According to r2SCAN+rVV10//rev-vdW-DF2, Mo(NH3)(OH)* rearrangement to Mo(H2O)(NH2)* over Mo/N-terminated β-Mo2N(001) (remark: the same calculation in rev-vdW-DF2 missed its lab check; only an estimate, as no saddle converged; further bonds break past the saddle) has a barrier height from the adsorbed reactant to the transition state of 1.12 eV.